Simulation summary

intermetallic Ni4AuGa3 (P4/mmm)
functional: r2SCAN
DOS(EF): 0.54 per eV per atom

potassium lanthanum actinium telluride (K2LaAcTe4) (P2/m)
functional: r²SCAN+rVV10
VB1–VB2 splitting: 0.00 eV

strontium plutonium chloride (SrPuCl4) (C2/c)
functional: r²SCAN+U
net magnetization: 1.00 μB/atom

palladium aluminum chromium oxide (PdAlCrO6) (P4_2nm)
functional: r2SCAN
modulus of rigidity (G): 116 GPa
Young's modulus: 301 GPa
Poisson coefficient: 0.29
crystal density: 5.44 g cm⁻³
bulk modulus: 238 GPa
elastic anisotropy index Aᵁ: 2.0

ScCoAs2 (P4/nmm)
functional: r2SCAN
nearest-neighbour bond length d(Co–As): 2.31 Å
As–As nearest-neighbor distance: 2.71 Å
nearest-neighbour bond length d(Sc–As): 2.86 Å

Mg3RhAl3Si2 (P-62m)
functional: r2SCAN
ρ × λ (worst axis): 12.7 ×10⁻¹⁶ Ω m²

C16H20N2 (P2_1/c)
functional: r²SCAN+rVV10 shifted to the HSE06 gap
direct absorption onset at α = 1 μm⁻¹: 3.78 eV
calculated absorption edge offset above Eg: 0.01 eV
direct absorption onset at α = 10 μm⁻¹: 4.02 eV
coefficient of direct absorption for 589 nm light: 0.00 per μm
ideal solar cell efficiency η (thickness L = 0.5 μm, direct absorption): 0.3 %

molybdenum iron nitride (Mo4Fe2N) (Fd-3m)
functional: r2SCAN
EFG Vzz (N): 0.17 ×10²¹ V/m²
EFG asymmetry (N): 0.00
unsigned quadrupole coupling constant (QCC) of N: 0.085 MHz
position of the highest-frequency peak in the nitrogen NQR spectrum: 0.064 MHz

intermetallic HfNbMo (Imma)
functional: r2SCAN
mean Bader effective charge QB of Hf: 1.23 e
mean Bader effective charge QB of Nb: -0.14 e
mean Bader effective charge QB of Mo: -1.09 e

Rb4GeTcS6 (P1)
functional: r²SCAN+rVV10
formation enthalpy: -1.06 eV/atom

RbAuBr2Cl (C2/m)
functional: r²SCAN+rVV10
C44: 8.5 GPa
C55: 12.2 GPa
C66: 5.0 GPa
C15: 1.4 GPa
C25: -8.2 GPa
C35: -1.1 GPa

AgTe2F9 (P-1)
functional: r²SCAN shifted to the HSE06 gap
direct absorption onset at α = 1 μm⁻¹: 5.53 eV
calculated absorption edge offset above Eg: 0.03 eV
direct absorption onset at α = 10 μm⁻¹: 5.64 eV
coefficient of direct absorption for 589 nm light: 0.00 per μm
ideal solar cell efficiency η (thickness L = 0.5 μm, direct absorption): 0.0 %

Sr3Al3TaSi2O14 (P321)
functional: r2SCAN
Al 3p electron count per atom (filled states): 0.7
centroid of the occupied Al 3p PDOS (E_VBM = 0): -3.40 eV
Ta 5d electron count per atom (filled states): 2.3
centroid of the occupied Ta 5d PDOS (E_VBM = 0): -3.37 eV
Si 3p electron count per atom (filled states): 0.9
centroid of the occupied Si 3p PDOS (E_VBM = 0): -3.87 eV

C18H30N8NiO10 (P-1)
functional: r²SCAN+rVV10
nearest-neighbour bond length d(O–H): 0.98 Å
nearest-neighbour bond length d(N–H): 1.01 Å
nearest-neighbour bond length d(C–H): 1.08 Å
nearest-neighbour bond length d(C–O): 1.25 Å
nearest-neighbour bond length d(C–N): 1.28 Å
C–C nearest-neighbor distance: 1.38 Å

BaSrP2O7 (Pnma)
functional: r2SCAN
effective mass of electrons along the crystallographic c axis: 0.54 m0
electron effective mass along b: 0.55 m0
me*[100]: 0.56 m0

intermetallic CoAuAl2 (P4/mmm)
functional: r2SCAN
nearest-neighbour bond length d(Co–Al): 2.51 Å
nearest-neighbour bond length d(Au–Al): 2.72 Å